Ni9GeSb2 in P4/mmm, -3% uniaxial strain along [001], other dimensions held
functional: LDA
electronic density of states near the Fermi level (within about 0.4 eV): 0.655 states/eV per atom

Fe2Co7Pt3 in Cm
functional: HSE12s
electronic density of states near the Fermi level (within about 0.4 eV): 0.277 states/eV per atom
electron spin polarization in an energy window around E_F: -28.10 %
maximum local spin moment: 3.572 μB